Simulation summary

| crystal | case | theory | calculated smallest direct gap [eV] |
|---|---|---|---|
| BiSbSe2Te | nanosheet, parallel-stacked bilayer, Se on top of Te | r²SCAN+D3(BJ) | 0.793 |
| indium gallium selenide (InGaSe2) | nanosheet | PBEsol+D3(BJ) | 1.640 |
| MoSTe | sheet, two layers, turned 180°, S over a hollow | HSEsol | 0.839 |
| BiInSeTe2 | sheet, two layers, turned 180°, Te over Se | LDA | 0.523 |
| InSbSe2Te | nanosheet, parallel-stacked bilayer, Te on top of Se | HSE06 | 0.673 |
| SiSSe | nanosheet, parallel-stacked bilayer, Se on top of S | r²SCAN+D3(BJ) | 1.461 |
| indium(II) telluride | nanosheet | PBE+D3 | 1.718 |
| molybdenum(IV) telluride | nanosheet, bilayer, 180° twist, Te on top of Mo | PBE | 1.087 |
| ZrSSe | nanosheet, bilayer, 180° twist, Se on top of Zr | PBE | 1.060 |
| WSeTe | nanosheet, untwisted bilayer, Se facing a hollow of the other layer | rVV10 | 0.676 |
| GaInSeTe | nanosheet, bilayer, 180° twist, Se on top of Te | revPBE | 0.216 |
| tungsten(IV) telluride | nanosheet, parallel-stacked bilayer, Te on top of W | HSE06@PBE | 1.464 |
| gallium monoselenide | nanosheet, bilayer, one layer rotated by 180°, Se at the hollow site | HSE06 | 2.369 |
| Bi2Te2S | nanosheet, parallel-stacked bilayer, Te on top of Te | PBE+D3(BJ) | 0.939 |
| molybdenum(IV) selenide | nanosheet, bilayer, one layer rotated by 180°, Se at the hollow site | PBE+D3(BJ) | 1.515 |
| InGaS2 | sheet, two layers, turned 180°, S over In | HSE06@PBE | 2.326 |